Relaxed structures from a DFT study of Ru substituting for Al at the coincidence interface of Al3Sc(111) with Ru(0001)

They can include metastable forms and reference structures, such as a clean host or a free molecule. Learned potentials proposed many of the starting structures, and made any amorphous part.

A periodic cell (Al53Ru53Sc18), relaxed in r2SCAN with the first 25 atoms held:
124
Lattice="8.6688 5.0049 0 -8.6688 5.0049 0 0 0 22.5399" pbc="T T T"
Ru -1.45 5.388 18.533
Ru 0.716 7.213 18.533
Ru -1.947 8.177 18.533
Ru -0.723 2.644 18.589
Ru -3.371 3.463 18.593
Ru 3.981 3.914 18.589
Ru -5.94 4.21 18.589
Ru 1.167 4.574 18.629
Ru 6.015 5.798 18.593
Ru -3.961 6.318 18.629
Ru 3.344 6.512 18.593
Ru 0.113 9.886 18.629
Ru 1.996 1.921 18.665
Al 3.461 2.65 20.705
Al -2.259 2.723 20.696
Al 0.632 2.825 20.705
Al 4.818 5.204 20.696
Al -6.774 5.293 20.705
Al 3.428 7.845 20.696
Al -0.73 5.262 20.84
Al -2.417 7.616 20.84
Al 0.465 7.9 20.84
Sc -3.724 5.145 20.895
Sc 7.648 5.263 20.895
Sc 2.064 5.365 20.895
Al 0.55 1.09 0.649
Al 2.002 3.58 0.646
Al -5.235 6.088 0.645
Al -3.775 3.571 0.676
Sc -0.88 3.574 0.668
Sc 4.865 3.586 0.662
Al -2.318 6.082 0.683
Al 0.549 6.116 0.685
Al 3.46 6.109 0.674
Al 6.311 6.098 0.675
Al -0.913 8.581 0.685
Sc 2.005 8.611 0.666
Al -0.89 1.92 3.036
Sc 1.994 1.915 3.021
Al -5.228 4.424 3.036
Al 3.449 4.418 3.037
Al 6.325 4.418 3.048
Al -3.783 6.924 3.036
Sc 4.89 6.93 3.033
Al 0.547 9.422 3.042
Al -2.324 4.425 3.058
Al 0.549 4.419 3.052
Sc -0.891 6.923 3.052
Al 1.995 6.939 3.062
Al -2.328 2.778 5.401
Al 0.547 2.757 5.404
Al 3.44 2.758 5.41
Al -6.685 5.237 5.397
Sc 2.017 5.244 5.39
Sc -3.785 5.268 5.411
Al 4.886 5.262 5.411
Sc 7.77 5.254 5.417
Al -2.353 7.77 5.391
Al 3.441 7.762 5.401
Al -0.843 5.298 5.506
Al 0.54 7.687 5.511
Al -2.254 6.11 7.747
Al 0.525 1.106 7.774
Al -3.817 3.588 7.771
Sc -0.924 3.608 7.78
Sc 4.925 3.598 7.764
Al 1.961 3.709 7.799
Al -5.206 6.072 7.767
Al 3.349 6.071 7.787
Al 6.349 6.111 7.768
Al -0.843 8.503 7.755
Sc 1.99 8.599 7.769
Ru 0.581 6.075 7.851
Sc 2.019 1.917 10.075
Al 1.972 6.679 10.1
Sc -0.879 6.896 10.084
Sc 4.905 6.913 10.107
Al -5.489 4.283 10.242
Al 3.682 4.265 10.229
Al 0.624 4.454 10.179
Al 6.572 4.526 10.171
Al -2.605 4.568 10.198
Al -3.774 6.936 10.237
Al -0.843 2.226 10.251
Al 0.543 9.467 10.256
Ru -1.171 1.043 12.33
Ru 3.541 2.362 12.336
Ru 0.845 3.045 12.317
Ru -4.338 4.623 12.342
Ru 2.812 5.094 12.327
Ru -7.061 5.374 12.339
Ru 0.24 5.796 12.321
Ru -2.439 6.502 12.334
Ru 2.259 7.739 12.337
Ru -0.488 8.468 12.328
Ru -1.764 3.78 12.365
Ru 5.483 4.249 12.362
Ru 4.885 6.926 12.548
Ru 1.991 1.924 14.438
Ru -0.66 2.64 14.437
Ru 3.951 3.865 14.44
Ru -5.97 4.252 14.439
Ru 1.299 4.585 14.432
Ru -8.634 4.99 14.434
Ru -1.33 5.372 14.416
Ru -4.019 6.192 14.436
Ru 0.672 7.321 14.409
Ru -2.022 8.082 14.417
Ru -3.316 3.483 14.482
Ru 6.008 5.738 14.482
Ru 3.292 6.548 14.478
Ru -1.072 1.112 16.52
Ru 3.531 2.33 16.521
Ru 0.872 3.049 16.521
Ru -1.772 3.831 16.514
Ru 5.534 4.232 16.517
Ru -4.44 4.673 16.52
Ru 2.826 4.984 16.518
Ru -7.087 5.392 16.521
Ru 0.196 5.754 16.471
Ru -2.455 6.572 16.473
Ru 4.883 6.925 16.514
Ru 2.223 7.712 16.515
Ru -0.421 8.455 16.472

A periodic cell (Al53Ru53Sc18), relaxed in r2SCAN with the first 25 atoms held:
124
Lattice="8.6688 5.0049 0 -8.6688 5.0049 0 0 0 22.5399" pbc="T T T"
Ru -1.45 5.388 18.533
Ru 0.716 7.213 18.533
Ru -1.947 8.177 18.533
Ru -0.723 2.644 18.589
Ru -3.371 3.463 18.593
Ru 3.981 3.914 18.589
Ru -5.94 4.21 18.589
Ru 1.167 4.574 18.629
Ru 6.015 5.798 18.593
Ru -3.961 6.318 18.629
Ru 3.344 6.512 18.593
Ru 0.113 9.886 18.629
Ru 1.996 1.921 18.665
Al 3.461 2.65 20.705
Al -2.259 2.723 20.696
Al 0.632 2.825 20.705
Al 4.818 5.204 20.696
Al -6.774 5.293 20.705
Al 3.428 7.845 20.696
Al -0.73 5.262 20.84
Al -2.417 7.616 20.84
Al 0.465 7.9 20.84
Sc -3.724 5.145 20.895
Sc 7.648 5.263 20.895
Sc 2.064 5.365 20.895
Al 0.55 1.069 0.649
Al 2.001 3.561 0.641
Al -5.237 6.068 0.646
Al -3.776 3.544 0.671
Sc -0.884 3.545 0.665
Sc 4.863 3.563 0.661
Al -2.313 6.061 0.68
Al 0.554 6.091 0.686
Al 3.458 6.084 0.681
Al 6.309 6.073 0.68
Al -0.912 8.559 0.68
Sc 2.01 8.589 0.664
Al -0.9 1.888 3.044
Sc 1.991 1.884 3.019
Al -5.235 4.38 3.046
Al 0.559 4.386 3.03
Al 3.446 4.386 3.039
Al 6.323 4.382 3.047
Al -3.784 6.89 3.03
Sc -0.887 6.887 3.036
Sc 4.888 6.892 3.045
Al 0.546 9.395 3.03
Al -2.324 4.375 3.057
Al 2.008 6.898 3.055
Al 0.535 2.707 5.395
Al 3.451 2.698 5.415
Al -6.681 5.203 5.402
Sc -3.788 5.221 5.376
Al -0.888 5.194 5.393
Sc 2.013 5.199 5.415
Al 4.892 5.191 5.403
Sc 7.766 5.21 5.413
Al -2.347 7.708 5.4
Al 0.579 7.709 5.382
Al -2.41 2.729 5.521
Al 3.507 7.725 5.515
Al 0.528 1.026 7.78
Ru -3.824 3.488 7.833
Al 2.049 3.549 7.788
Sc 4.934 3.506 7.786
Sc -0.855 3.551 7.766
Al -5.16 5.866 7.801
Al -2.427 5.899 7.767
Al 0.57 6.002 7.76
Al 3.526 6.09 7.76
Al 6.29 6.139 7.764
Sc 1.937 8.492 7.76
Al -0.897 8.557 7.758
Sc 2.012 1.829 10.092
Al -5.352 4.176 10.101
Al -2.618 4.391 10.053
Sc -0.926 6.83 10.051
Sc 4.898 6.757 10.138
Al -0.847 2.127 10.231
Al 3.649 4.168 10.242
Al 6.624 4.461 10.196
Al 1.965 6.588 10.205
Al 0.532 4.354 10.252
Al -3.812 6.796 10.27
Al 0.653 9.297 10.258
Ru 0.844 3.033 12.347
Ru -1.754 3.809 12.319
Ru -4.36 4.678 12.286
Ru 2.833 5.098 12.334
Ru -7.08 5.373 12.344
Ru 0.259 5.812 12.314
Ru -2.42 6.533 12.339
Ru 2.284 7.764 12.345
Ru -0.505 8.474 12.319
Ru -1.18 1.057 12.359
Ru 3.535 2.369 12.355
Ru 5.467 4.283 12.363
Ru 4.88 6.955 12.549
Ru -0.679 2.656 14.434
Ru -5.96 4.27 14.434
Ru 1.304 4.598 14.432
Ru -8.636 4.996 14.432
Ru -1.328 5.378 14.409
Ru -4.013 6.199 14.438
Ru 0.673 7.333 14.41
Ru -2.026 8.097 14.417
Ru 1.992 1.927 14.455
Ru -3.314 3.524 14.463
Ru 3.951 3.876 14.451
Ru 6.001 5.747 14.489
Ru 3.289 6.552 14.481
Ru -1.072 1.119 16.52
Ru 3.534 2.336 16.523
Ru 0.867 3.056 16.52
Ru -1.777 3.842 16.514
Ru 5.531 4.237 16.521
Ru -4.437 4.679 16.52
Ru 2.826 4.989 16.523
Ru -7.088 5.392 16.523
Ru 0.195 5.761 16.47
Ru -2.453 6.575 16.473
Ru 4.884 6.943 16.509
Ru 2.225 7.719 16.514
Ru -0.423 8.461 16.472

A periodic cell (Al53Ru53Sc18), relaxed in r2SCAN with the first 25 atoms held:
124
Lattice="8.6688 5.0049 0 -8.6688 5.0049 0 0 0 22.5399" pbc="T T T"
Ru -1.45 5.388 18.533
Ru 0.716 7.213 18.533
Ru -1.947 8.177 18.533
Ru -0.723 2.644 18.589
Ru -3.371 3.463 18.593
Ru 3.981 3.914 18.589
Ru -5.94 4.21 18.589
Ru 1.167 4.574 18.629
Ru 6.015 5.798 18.593
Ru -3.961 6.318 18.629
Ru 3.344 6.512 18.593
Ru 0.113 9.886 18.629
Ru 1.996 1.921 18.665
Al 3.461 2.65 20.705
Al -2.259 2.723 20.696
Al 0.632 2.825 20.705
Al 4.818 5.204 20.696
Al -6.774 5.293 20.705
Al 3.428 7.845 20.696
Al -0.73 5.262 20.84
Al -2.417 7.616 20.84
Al 0.465 7.9 20.84
Sc -3.724 5.145 20.895
Sc 7.648 5.263 20.895
Sc 2.064 5.365 20.895
Al 0.558 1.093 0.649
Al 2.007 3.58 0.648
Al -3.77 3.562 0.673
Sc -0.873 3.57 0.661
Sc 4.867 3.583 0.668
Al -5.229 6.089 0.651
Al -2.309 6.08 0.682
Al 0.558 6.116 0.681
Al 3.459 6.103 0.677
Al 6.314 6.095 0.676
Al -0.907 8.584 0.685
Sc 2.013 8.615 0.667
Al -0.88 1.921 3.039
Sc 2.01 1.915 3.037
Al -2.315 4.414 3.042
Al 0.566 4.417 3.036
Al 3.452 4.409 3.048
Al 6.335 4.419 3.046
Sc -0.88 6.93 3.038
Al 2.008 6.929 3.044
Sc 4.893 6.918 3.035
Al 0.567 9.437 3.046
Al -5.229 4.419 3.053
Al -3.778 6.93 3.051
Al -2.333 2.761 5.413
Al 0.554 2.763 5.402
Sc -3.755 5.242 5.377
Al -0.89 5.249 5.399
Sc 2.006 5.241 5.413
Al 4.894 5.238 5.401
Sc 7.79 5.274 5.415
Al 3.451 7.746 5.409
Al -2.327 7.769 5.4
Al 0.582 7.777 5.389
Al 3.451 2.674 5.535
Al -6.608 5.291 5.528
Al 0.668 1.105 7.763
Al 2.089 3.5 7.767
Sc -0.909 3.634 7.768
Sc 4.974 3.64 7.781
Al -3.877 3.716 7.805
Al 0.582 6.043 7.754
Ru -5.253 6.06 7.816
Al -2.502 6.092 7.775
Al 3.471 6.057 7.777
Al 6.387 6.138 7.782
Sc 1.966 8.505 7.776
Al -0.866 8.633 7.763
Sc -0.889 6.919 10.039
Sc 2.001 1.934 10.107
Al -5.406 4.411 10.107
Al -3.858 6.83 10.136
Sc 4.908 6.946 10.112
Al -0.848 2.186 10.219
Al 0.59 4.417 10.231
Al -2.5 4.548 10.187
Al 6.585 4.539 10.203
Al 2 6.674 10.183
Al 3.71 4.268 10.25
Al 0.58 9.409 10.259
Ru -1.165 1.05 12.339
Ru 3.557 2.359 12.32
Ru 0.827 3.039 12.344
Ru -4.347 4.613 12.31
Ru 2.81 5.098 12.333
Ru -7.06 5.365 12.339
Ru 0.234 5.81 12.309
Ru -2.447 6.501 12.287
Ru -0.508 8.463 12.322
Ru -1.772 3.758 12.38
Ru 5.481 4.263 12.379
Ru 2.275 7.756 12.36
Ru 4.878 6.924 12.557
Ru 1.999 1.924 14.438
Ru 3.946 3.865 14.445
Ru -5.966 4.261 14.44
Ru 1.297 4.588 14.431
Ru -8.639 4.988 14.432
Ru -1.34 5.377 14.404
Ru -4.015 6.188 14.422
Ru 0.671 7.324 14.409
Ru -2.03 8.073 14.41
Ru -0.666 2.638 14.452
Ru -3.321 3.487 14.488
Ru 6.011 5.737 14.487
Ru 3.282 6.549 14.482
Ru -1.071 1.11 16.524
Ru 3.535 2.328 16.519
Ru 0.873 3.05 16.522
Ru -1.775 3.836 16.515
Ru 5.533 4.229 16.517
Ru -4.439 4.677 16.522
Ru 2.823 4.984 16.521
Ru -7.089 5.39 16.52
Ru 0.191 5.755 16.468
Ru -2.459 6.57 16.469
Ru 4.881 6.925 16.514
Ru 2.223 7.715 16.517
Ru -0.426 8.453 16.468

A periodic cell (Al53Ru53Sc18), relaxed in r2SCAN with the first 25 atoms held:
124
Lattice="8.6688 5.0049 0 -8.6688 5.0049 0 0 0 22.5399" pbc="T T T"
Ru -1.45 5.388 18.533
Ru 0.716 7.213 18.533
Ru -1.947 8.177 18.533
Ru -0.723 2.644 18.589
Ru -3.371 3.463 18.593
Ru 3.981 3.914 18.589
Ru -5.94 4.21 18.589
Ru 1.167 4.574 18.629
Ru 6.015 5.798 18.593
Ru -3.961 6.318 18.629
Ru 3.344 6.512 18.593
Ru 0.113 9.886 18.629
Ru 1.996 1.921 18.665
Al 3.461 2.65 20.705
Al -2.259 2.723 20.696
Al 0.632 2.825 20.705
Al 4.818 5.204 20.696
Al -6.774 5.293 20.705
Al 3.428 7.845 20.696
Al -0.73 5.262 20.84
Al -2.417 7.616 20.84
Al 0.465 7.9 20.84
Sc -3.724 5.145 20.895
Sc 7.648 5.263 20.895
Sc 2.064 5.365 20.895
Al 0.555 1.125 0.64
Al 2.004 3.614 0.645
Al -5.229 6.121 0.643
Al -3.774 3.599 0.676
Sc -0.878 3.603 0.658
Sc 4.867 3.62 0.66
Al -2.316 6.111 0.677
Al 0.554 6.147 0.675
Al 3.457 6.141 0.667
Al 6.313 6.129 0.67
Al -0.911 8.611 0.68
Sc 2.009 8.648 0.655
Al -0.888 1.98 3.033
Sc 2 1.976 3.016
Al -5.229 4.474 3.032
Al -2.325 4.468 3.04
Al 0.555 4.473 3.025
Al 3.448 4.474 3.031
Al 6.331 4.473 3.039
Al -3.78 6.974 3.027
Sc -0.889 6.978 3.029
Al 2 6.992 3.035
Sc 4.888 6.977 3.027
Al 0.558 9.483 3.027
Al -2.33 2.834 5.397
Al 0.557 2.844 5.402
Al 3.441 2.829 5.407
Al -6.669 5.324 5.392
Sc -3.784 5.323 5.407
Al -0.891 5.315 5.39
Sc 2 5.33 5.391
Al 4.893 5.346 5.405
Sc 7.789 5.342 5.41
Al -2.334 7.838 5.383
Al 0.568 7.836 5.387
Al 3.442 7.824 5.397
Sc 4.951 3.678 7.733
Al 0.578 6.159 7.742
Al 0.564 1.223 7.779
Al -3.82 3.663 7.762
Sc -0.914 3.726 7.774
Al 2.067 3.731 7.835
Al -5.21 6.142 7.759
Al 3.458 6.11 7.825
Al -2.355 6.178 7.772
Al 6.378 6.22 7.761
Al -0.871 8.715 7.775
Sc 1.969 8.661 7.759
Ru 3.596 4.463 9.985
Sc 2.079 2.007 10.111
Al 2.083 6.682 10.133
Sc -0.827 6.982 10.069
Sc 4.921 7.057 10.111
Al 0.796 4.477 10.224
Al 6.451 4.636 10.153
Al -2.656 4.739 10.242
Al -0.823 2.331 10.259
Al -5.568 4.317 10.291
Al -3.718 7.284 10.27
Al 0.444 9.613 10.254
Ru -1.158 1.029 12.294
Ru 0.834 3.032 12.344
Ru 2.841 5.036 12.35
Ru -7.055 5.352 12.35
Ru 0.25 5.789 12.321
Ru -2.432 6.477 12.31
Ru -0.48 8.448 12.329
Ru 3.547 2.331 12.354
Ru -1.793 3.752 12.358
Ru 5.468 4.202 12.361
Ru -4.348 4.589 12.367
Ru 2.274 7.695 12.369
Ru 4.878 6.884 12.54
Ru 1.991 1.91 14.444
Ru -0.678 2.624 14.441
Ru -5.971 4.232 14.45
Ru 1.301 4.581 14.438
Ru -1.334 5.354 14.41
Ru -4.015 6.176 14.436
Ru 0.668 7.307 14.413
Ru -2.014 8.062 14.416
Ru 0.026 9.983 14.43
Ru -3.319 3.462 14.485
Ru 3.943 3.852 14.451
Ru 6.023 5.719 14.471
Ru 3.287 6.519 14.49
Ru -1.073 1.102 16.52
Ru 3.533 2.319 16.524
Ru 0.866 3.042 16.522
Ru -1.775 3.825 16.515
Ru 5.537 4.225 16.513
Ru -4.438 4.664 16.522
Ru 2.825 4.972 16.529
Ru -7.091 5.382 16.52
Ru 0.192 5.747 16.474
Ru -2.455 6.56 16.474
Ru 4.888 6.911 16.513
Ru 2.223 7.7 16.519
Ru -0.423 8.448 16.473

A periodic cell (Al53Ru53Sc18), relaxed in r2SCAN with the first 25 atoms held:
124
Lattice="8.6688 5.0049 0 -8.6688 5.0049 0 0 0 22.5399" pbc="T T T"
Ru -1.45 5.388 18.533
Ru 0.716 7.213 18.533
Ru -1.947 8.177 18.533
Ru -0.723 2.644 18.589
Ru -3.371 3.463 18.593
Ru 3.981 3.914 18.589
Ru -5.94 4.21 18.589
Ru 1.167 4.574 18.629
Ru 6.015 5.798 18.593
Ru -3.961 6.318 18.629
Ru 3.344 6.512 18.593
Ru 0.113 9.886 18.629
Ru 1.996 1.921 18.665
Al 3.461 2.65 20.705
Al -2.259 2.723 20.696
Al 0.632 2.825 20.705
Al 4.818 5.204 20.696
Al -6.774 5.293 20.705
Al 3.428 7.845 20.696
Al -0.73 5.262 20.84
Al -2.417 7.616 20.84
Al 0.465 7.9 20.84
Sc -3.724 5.145 20.895
Sc 7.648 5.263 20.895
Sc 2.064 5.365 20.895
Al 0.572 1.097 0.637
Al 2.022 3.586 0.639
Al -5.214 6.094 0.644
Al -3.756 3.573 0.67
Sc -0.861 3.575 0.657
Sc 4.884 3.591 0.655
Al -2.297 6.085 0.675
Al 0.57 6.12 0.678
Al 3.476 6.114 0.666
Al 6.329 6.102 0.675
Al -0.893 8.587 0.679
Sc 2.027 8.62 0.656
Al -0.86 1.934 3.027
Sc 2.029 1.927 3.007
Al -5.198 4.432 3.028
Al -2.294 4.427 3.039
Al 0.586 4.427 3.026
Al 3.477 4.428 3.025
Al 6.351 4.428 3.039
Al -3.751 6.936 3.024
Sc -0.857 6.934 3.031
Al 2.03 6.944 3.037
Sc 4.916 6.934 3.027
Al 0.581 9.439 3.023
Al -2.285 2.783 5.393
Al 0.593 2.771 5.393
Al 3.495 2.768 5.386
Al -6.631 5.272 5.389
Sc -3.73 5.276 5.396
Al -0.837 5.263 5.394
Sc 2.049 5.258 5.395
Al 4.927 5.277 5.402
Sc 7.812 5.279 5.399
Al -2.301 7.785 5.383
Al 0.602 7.766 5.393
Al 3.493 7.763 5.405
Al -0.834 8.644 7.747
Sc 2.034 8.611 7.728
Al 0.576 1.115 7.775
Al -3.74 3.632 7.753
Sc -0.843 3.649 7.771
Al 2.078 3.592 7.758
Sc 4.977 3.616 7.751
Al -5.158 6.084 7.762
Al -2.279 6.123 7.75
Al 0.692 6.097 7.809
Al 6.389 6.148 7.759
Al 3.449 6.097 7.86
Ru 2.066 6.822 10.019
Sc 2.072 1.906 10.09
Sc -0.772 6.922 10.061
Sc 4.987 6.978 10.105
Al -5.414 4.221 10.198
Al 3.637 4.424 10.167
Al 0.897 4.548 10.222
Al 6.682 4.593 10.203
Al -2.556 4.654 10.222
Al 0.688 9.299 10.233
Al -0.776 2.361 10.304
Al -3.704 7.107 10.264
Ru -1.182 1.068 12.333
Ru 3.543 2.353 12.345
Ru 0.843 3.038 12.323
Ru 5.475 4.233 12.334
Ru -4.363 4.606 12.349
Ru -7.078 5.363 12.339
Ru 0.231 5.796 12.34
Ru -2.435 6.48 12.323
Ru -0.509 8.484 12.321
Ru -1.802 3.76 12.39
Ru 2.791 5.083 12.36
Ru 2.228 7.716 12.362
Ru 4.855 6.916 12.54
Ru 1.986 1.919 14.444
Ru -0.669 2.64 14.446
Ru 3.952 3.857 14.445
Ru -5.979 4.258 14.45
Ru 1.286 4.58 14.435
Ru -8.643 4.994 14.428
Ru -1.345 5.364 14.425
Ru -4.022 6.185 14.435
Ru 0.658 7.321 14.416
Ru -2.03 8.077 14.409
Ru -3.337 3.473 14.487
Ru 5.995 5.733 14.473
Ru 3.279 6.542 14.491
Ru -1.08 1.111 16.518
Ru 3.53 2.325 16.522
Ru 0.868 3.047 16.524
Ru -1.781 3.827 16.517
Ru 5.533 4.23 16.515
Ru -4.444 4.67 16.526
Ru 2.822 4.977 16.523
Ru -7.094 5.388 16.523
Ru 0.188 5.75 16.476
Ru -2.46 6.572 16.474
Ru 4.88 6.92 16.515
Ru 2.216 7.712 16.517
Ru -0.431 8.458 16.471

A periodic cell (Al53Ru53Sc18), relaxed in r2SCAN with the first 25 atoms held:
124
Lattice="8.6688 5.0049 0 -8.6688 5.0049 0 0 0 22.5399" pbc="T T T"
Ru -1.45 5.388 18.533
Ru 0.716 7.213 18.533
Ru -1.947 8.177 18.533
Ru -0.723 2.644 18.589
Ru -3.371 3.463 18.593
Ru 3.981 3.914 18.589
Ru -5.94 4.21 18.589
Ru 1.167 4.574 18.629
Ru 6.015 5.798 18.593
Ru -3.961 6.318 18.629
Ru 3.344 6.512 18.593
Ru 0.113 9.886 18.629
Ru 1.996 1.921 18.665
Al 3.461 2.65 20.705
Al -2.259 2.723 20.696
Al 0.632 2.825 20.705
Al 4.818 5.204 20.696
Al -6.774 5.293 20.705
Al 3.428 7.845 20.696
Al -0.73 5.262 20.84
Al -2.417 7.616 20.84
Al 0.465 7.9 20.84
Sc -3.724 5.145 20.895
Sc 7.648 5.263 20.895
Sc 2.064 5.365 20.895
Al 0.551 1.097 0.645
Al 1.998 3.587 0.645
Al -5.236 6.093 0.646
Al -3.781 3.569 0.671
Sc -0.884 3.574 0.657
Sc 4.86 3.592 0.663
Al -2.322 6.084 0.68
Al 0.548 6.119 0.68
Al 3.451 6.112 0.673
Al 6.305 6.099 0.672
Al -0.918 8.585 0.68
Sc 2.001 8.618 0.657
Al -0.897 1.934 3.032
Sc 1.994 1.926 3.021
Al -5.239 4.428 3.032
Al -2.337 4.422 3.038
Al 0.543 4.427 3.031
Al 3.435 4.428 3.037
Al 6.318 4.427 3.043
Al -3.791 6.932 3.034
Sc -0.903 6.932 3.035
Al 1.988 6.945 3.042
Sc 4.877 6.931 3.028
Al 0.549 9.437 3.033
Al -2.349 2.77 5.396
Al 0.538 2.774 5.394
Al 3.434 2.758 5.422
Al -6.676 5.264 5.406
Sc -3.8 5.26 5.4
Al -0.917 5.26 5.391
Sc 1.978 5.267 5.41
Al 4.882 5.268 5.402
Sc 7.777 5.279 5.409
Al -2.347 7.769 5.404
Al 0.552 7.778 5.389
Al 3.424 7.767 5.399
Al 0.546 1.12 7.775
Al -3.828 3.596 7.763
Sc -0.934 3.633 7.754
Al 1.993 3.629 7.769
Sc 4.932 3.625 7.763
Al -2.431 6.112 7.825
Al 0.513 6.092 7.759
Al 3.431 6.071 7.78
Al 6.335 6.145 7.775
Sc 1.969 8.564 7.768
Al -0.876 8.65 7.758
Al -5.173 6.095 7.881
Ru -3.829 6.965 10.025
Sc 1.973 1.962 10.116
Sc -0.949 6.949 10.076
Sc 4.839 6.97 10.11
Al -0.912 2.209 10.218
Al 3.721 4.226 10.234
Al -5.452 4.437 10.205
Al 0.507 4.431 10.247
Al 6.536 4.53 10.171
Al -2.709 4.682 10.182
Al 1.94 6.671 10.192
Al 0.541 9.459 10.246
Ru -1.157 1.047 12.329
Ru 0.829 3.044 12.342
Ru -1.771 3.779 12.315
Ru 2.823 5.083 12.318
Ru -7.053 5.361 12.342
Ru 0.244 5.81 12.327
Ru -0.489 8.465 12.328
Ru 3.581 2.326 12.356
Ru 5.489 4.194 12.352
Ru -4.346 4.626 12.354
Ru -2.475 6.534 12.35
Ru 2.297 7.738 12.368
Ru 4.891 6.921 12.55
Ru 1.995 1.916 14.44
Ru -0.681 2.644 14.437
Ru 3.94 3.857 14.436
Ru -5.97 4.253 14.447
Ru 1.306 4.589 14.431
Ru -8.635 4.99 14.434
Ru -1.333 5.366 14.403
Ru 0.68 7.323 14.415
Ru -2.011 8.074 14.421
Ru -3.307 3.487 14.476
Ru 6.014 5.734 14.477
Ru -4.015 6.193 14.457
Ru 3.299 6.532 14.481
Ru -1.073 1.112 16.519
Ru 3.529 2.333 16.526
Ru 0.87 3.051 16.517
Ru -1.774 3.835 16.517
Ru 5.532 4.232 16.513
Ru -4.437 4.666 16.524
Ru 2.828 4.98 16.523
Ru -7.089 5.39 16.525
Ru 0.194 5.755 16.47
Ru -2.448 6.568 16.477
Ru 4.888 6.923 16.511
Ru 2.228 7.707 16.516
Ru -0.418 8.456 16.473

A slab (Al53Ru53Sc18), relaxed in r2SCAN with the first 25 atoms held:
124
Lattice="8.6688 5.0049 0 -8.6688 5.0049 0 0 0 33.41" pbc="T T F"
Ru -1.451 5.388 12.631
Ru 0.715 7.212 12.631
Ru -1.948 8.176 12.631
Ru -0.724 2.643 12.686
Ru -3.372 3.462 12.69
Ru 3.98 3.913 12.686
Ru -5.941 4.21 12.686
Ru 1.166 4.573 12.726
Ru 6.014 5.797 12.69
Ru -3.962 6.317 12.726
Ru 3.343 6.512 12.69
Ru 0.112 9.886 12.726
Ru 1.995 1.92 12.762
Al 3.46 2.649 14.802
Al -2.259 2.723 14.794
Al 0.631 2.825 14.802
Al 4.817 5.203 14.794
Al -6.775 5.292 14.802
Al 3.427 7.845 14.794
Al -0.731 5.261 14.937
Al -2.418 7.616 14.937
Al 0.465 7.899 14.937
Sc -3.725 5.145 14.993
Sc 7.647 5.262 14.993
Sc 2.063 5.365 14.993
Ru -1.111 1.146 6.503
Ru 3.548 2.309 6.502
Ru 0.882 3.063 6.501
Ru -1.789 3.835 6.505
Ru 5.547 4.231 6.504
Ru -4.45 4.615 6.504
Ru 2.883 4.992 6.504
Ru -7.11 5.383 6.501
Ru 0.207 5.763 6.5
Ru -2.446 6.547 6.501
Ru 4.885 6.921 6.505
Ru 2.226 7.691 6.505
Ru -0.44 8.454 6.5
Ru 1.996 1.917 8.514
Ru -0.672 2.674 8.518
Ru -3.346 3.463 8.524
Ru 3.986 3.85 8.519
Ru -5.994 4.233 8.518
Ru 1.317 4.597 8.515
Ru -1.354 5.377 8.508
Ru 6.005 5.769 8.523
Ru -4.012 6.17 8.516
Ru 3.328 6.527 8.523
Ru 0.674 7.296 8.508
Ru -2.001 8.094 8.508
Ru 0.014 10 8.514
Ru -1.085 1.122 10.612
Ru 3.532 2.323 10.616
Ru 0.874 3.049 10.616
Ru -1.798 3.833 10.609
Ru 5.548 4.247 10.609
Ru -4.444 4.656 10.614
Ru 2.842 4.984 10.614
Ru -7.094 5.39 10.616
Ru 0.192 5.745 10.581
Ru -2.46 6.573 10.581
Ru 4.883 6.925 10.595
Ru 2.233 7.689 10.608
Ru -0.418 8.456 10.58
Al 0.549 1.094 17.283
Al -3.779 3.57 17.308
Sc -0.882 3.576 17.301
Al 1.998 3.58 17.28
Sc 4.859 3.589 17.294
Al -5.239 6.092 17.279
Al -2.321 6.084 17.316
Al 0.546 6.117 17.32
Al 3.455 6.113 17.308
Al 6.306 6.1 17.307
Al -0.918 8.58 17.316
Sc 1.999 8.614 17.3
Al -0.895 1.925 19.664
Sc 1.987 1.916 19.651
Al -5.234 4.426 19.665
Al -2.328 4.428 19.683
Al 0.543 4.427 19.68
Al 3.438 4.425 19.663
Al 6.318 4.422 19.674
Al -3.79 6.927 19.662
Sc -0.899 6.928 19.674
Al 1.987 6.947 19.695
Sc 4.886 6.936 19.658
Al 0.54 9.425 19.667
Al -2.326 2.778 22.03
Al 0.546 2.751 22.027
Al 3.428 2.759 22.025
Al -6.688 5.238 22.024
Sc -3.785 5.271 22.026
Sc 2.003 5.253 22.018
Al 4.877 5.266 22.03
Sc 7.765 5.255 22.026
Al -2.353 7.769 22.019
Al 3.442 7.767 22.031
Al -0.855 5.308 22.136
Al 0.526 7.699 22.138
Sc 4.873 3.597 24.34
Al 0.518 1.066 24.416
Al -3.78 3.628 24.416
Sc -0.902 3.575 24.393
Al 1.941 3.713 24.424
Al -5.187 6.089 24.406
Al -2.266 6.102 24.394
Ru 0.515 6.116 24.42
Al 3.305 6.081 24.426
Al 6.352 6.06 24.406
Al -0.865 8.533 24.397
Sc 2.007 8.613 24.393
Sc 2.005 1.927 26.678
Al 0.596 4.476 26.746
Sc -0.871 6.912 26.721
Al 1.973 6.862 26.746
Sc 4.882 6.915 26.679
Al 3.452 4.417 26.834
Al 6.351 4.436 26.808
Al -3.783 6.902 26.814
Al -0.888 1.893 26.863
Al -5.203 4.434 26.863
Al -2.394 4.414 26.907
Al 0.532 9.483 26.901
